α-cristobalite SiO2(101) surface with 4.9 single silanol groups per nm², surface O atom (bonded to H and Si, and to Ga of the adsorbate; level with the adsorbate-free surface's top heavy atom) beside the adsorbed product of the step O-Ga(NMe2)2* + H → O-Ga(NMe2)* + HNMe2 (earlier: Ga(NMe2)3 monomer binds at O-H and loses NMe2 as HNMe2), coverage 0.61 × 10¹⁴ cm⁻² by r2SCAN+rVV10 (remark: the product may have lower forms) → O–H bond length 0.97 Å, O–Si bond length 1.67 Å, O–Ga(ads) bond length 2.21 Å
hydroxylated wurtzite ZnO(0001), with 5.6 bridging OH per nm², surface O atom (bonded to H and 2 Zn; accepting an H bond from O; 0.1 Å above the adsorbate-free surface's top heavy atom; one of 2 alike) beside intact adsorbed HfCp(NMe2)3, coverage 0.92 per nm² by r2SCAN+rVV10 (remark: the slab has an unscreened polarization field; partly dissociated, with a bond stretched by over 18%; a bond of the surface opens) → O–H bond length 0.96 Å, distance from O to its nearest bonded Zn neighbour 2.03 Å, maximum O–Zn bond length 2.08 Å, d(H···A) of the H-bond accepted from O 1.93 Å
hydroxylated α-Al2O3(0001) surface with 15.3 bridging OH groups per nm², surface O atom (bonded to H and 2 Al, and to Hf of the adsorbate; donating 2 H bonds to O; 0.1 Å above the adsorbate-free surface's top heavy atom) beside the adsorbed product of the step O-H* + HfI4 → O-HfI3* + HI, coverage 0.73 × 10¹⁴ cm⁻² by r2SCAN+rVV10 (remark: the product may have lower forms) → O–H bond length 0.98 Å, distance from O to its nearest bonded Al neighbour 1.87 Å, maximum O–Al bond length 2.10 Å, O–Hf(ads) bond length 2.23 Å, minimum d(H···A) for hydrogen bonds donated to O 1.99 Å
(-111)-oriented monoclinic HfO2 after surface hydroxylation (2.3 × 10¹⁴ terminal and 2.3 × 10¹⁴ bridging OH groups/cm²), O atom (in H2O2Zr; bonded to H and Zr) of the adsorbed product of the step O-H* + O-Zr(OH)3* → (O)2Zr(OH)2* + H2O (earlier: ZrCl4 binds at O-H and loses Cl as HCl, then H2O replaces the grafted group's Cl with OH, releasing HCl (three times)), coverage 0.76 × 10¹⁴ cm⁻² by r2SCAN+rVV10 (remark: the product may have lower forms) → O–H bond length 0.95 Å, O–Zr bond length 1.95 Å, vertical distance above the highest heavy atom of the adsorbate-free surface 2.5 Å